cesium manganese telluride (Cs₂MnTe₂) (C2/c, monoclinic), Fe-for-Mn substitution (FeMn), 1 in 6 | r²SCAN | net magnetic moment of the simulation cell (spin only): 1 μ_B | highest spin moment of any atom: 4.350 μ_B
K₂HCl (R-3m, rhombohedral), (11-20) face, 6.4 Å film | vdW-DF2 (remark: doubtful: it includes the strain energy of another functional's geometry) | γ_surf: 0.38 J/m2